First-principles data

Se8S in P1 / PBEsol+D3 / hole effective mass mh* harmonically averaged over directions 0.241 m_e
H2Zn4AsPO10 in P1 / DFT (r2SCAN) / hole effective mass mh* harmonically averaged over directions 2.887 m_e
Pb4S2TeSe in Fmm2 / DFT-PBEsol (remark: doubtful: the gap is so narrow that the bands may be inverted) / hole effective mass mh* harmonically averaged over directions 0.089 m_e
magnesium aluminum selenide (MgAl2Se4) in Fd-3m / DFT-PBEsol / hole effective mass mh* harmonically averaged over directions 0.615 m_e / G_VRH 27.23 GPa / Young's modulus (Voigt–Reuss–Hill average) 72.17 GPa / elastic stiffness constant C11 86.90 GPa / elastic stiffness constant C12 59.75 GPa / elastic stiffness constant C44 43.26 GPa
ordered Hf0.5Ti0.5SnO4 in Imm2 / RPBE / hole effective mass mh* harmonically averaged over directions 1.883 m_e / ΔE_mix vs. Immm HfTi3O8 and Immm HfSn3O8 26.21 meV atom⁻¹
ordered Mg0.125Cd0.375Zn0.5O in P3m1 / DFT-PBEsol / hole effective mass mh* harmonically averaged over directions 0.308 m_e / ΔE_mix vs. P3m1 CdZnO2 and P3m1 MgZnO2 -0.759 meV atom⁻¹
ordered Hf0.8Zr0.2Se2 in C2/m, 2D sheet, 1 layer thick / PBE+D3(BJ) / hole effective mass mh* harmonically averaged over directions 0.174 m_e
cubic antiperovskite Ca3NBi / DFT (LDA) (remark: doubtful: the gap is so narrow that the bands may be inverted) / hole effective mass mh* harmonically averaged over directions 0.100 m_e
AsPI6 in R3 / LDA (VWN) / hole effective mass mh* harmonically averaged over directions 0.973 m_e
ordered In0.5Ga0.5S in P63mc, 2D sheet, 2L / optB88-vdW (remark: doubtful) / hole effective mass mh* harmonically averaged over directions 3.784 m_e
ordered ZnSe0.2Te0.8 in I-4 / DFT-PBE / hole effective mass mh* harmonically averaged over directions 0.198 m_e
Sb2NbVO10 in Pm / DFT-PBE (remark: doubtful) / hole effective mass mh* harmonically averaged over directions 7.200 m_e
ordered Ga0.375Al0.625As in Cm / DFT-PBE / hole effective mass mh* harmonically averaged over directions 0.150 m_e
WMoS2Se2 in Pm, sheet, 1 layer / GLLB-SC / hole effective mass mh* harmonically averaged over directions 0.491 m_e
Sc3Al2N5 in Immm / DFT-PBEsol / hole effective mass mh* harmonically averaged over directions 0.412 m_e
BaPbSr2Ti4O12 in P4/mmm / DFT-PBE (remark: doubtful) / hole effective mass mh* harmonically averaged over directions 1.290 m_e
scandium indium oxide (Sc2In4O9) in Cm / DFT-PBE / hole effective mass mh* harmonically averaged over directions 1.259 m_e
In3AsP2 in Cc / AM05 / hole effective mass mh* harmonically averaged over directions 0.079 m_e
Al5PAs4 in Imm2 / DFT-PBE (remark: doubtful) / hole effective mass mh* harmonically averaged over directions 0.419 m_e
Ga2AlSbAs2 in C2 / DFT (LDA) / hole effective mass mh* harmonically averaged over directions 0.102 m_e
LaYTa2O8 in C2 / DFT-PBE / hole effective mass mh* harmonically averaged over directions 2.029 m_e
GaAlPSb in R3m / DFT (r2SCAN) / hole effective mass mh* harmonically averaged over directions 0.165 m_e
potassium tantalum niobium oxide (K3TaNb2O9) in Amm2 / DFT (r2SCAN) (remark: doubtful) / hole effective mass mh* harmonically averaged over directions 1.507 m_e
In2Ga2AlP5 in Cm / PBEsol+D3(BJ) / hole effective mass mh* harmonically averaged over directions 0.219 m_e
lanthanum yttrium aluminum oxide (LaYAl2O6) in R32 / DFT (LDA) / hole effective mass mh* harmonically averaged over directions 0.968 m_e / maximum zone-centre vibrational frequency of the computational cell 768.2 cm⁻¹
Pb2Cd3HgSe2Te4 in Cm / DFT (r2SCAN) / hole effective mass mh* harmonically averaged over directions 0.547 m_e / ΔE_mix vs. Cm PbCd2SeTe2 and Cm PbHg2SeTe2 -2.141 meV atom⁻¹
Ti4Co4SbAs3 in P-43m / DFT-PBEsol (remark: doubtful) / hole effective mass mh* harmonically averaged over directions 1.400 m_e
Hf2O2STe in P21 / DFT (LDA) / hole effective mass mh* harmonically averaged over directions 0.541 m_e
α-MgCl2 in R-3m / WC / hole effective mass mh* harmonically averaged over directions 1.232 m_e
AlP3O9 in Cc / DFT-PBE / hole effective mass mh* harmonically averaged over directions 3.010 m_e
ordered YSc0.5Al0.25In0.25N2 in P1 / rev-vdW-DF2 / hole effective mass mh* harmonically averaged over directions 0.751 m_e
Mg3H2Cl4 in I4/mmm / DFT-PBEsol / hole effective mass mh* harmonically averaged over directions 0.876 m_e / G_VRH 15.13 GPa / Young's modulus (Voigt–Reuss–Hill average) 38.19 GPa / elastic stiffness constant C11 54.93 GPa / elastic stiffness constant C12 20.43 GPa